DFT results

Task: estimate the DFT-r2SCAN result for Ba3Er2O5F2 (I4/mmm, #139).
Answer: E(VB) − E(VB−1) 0.00 eV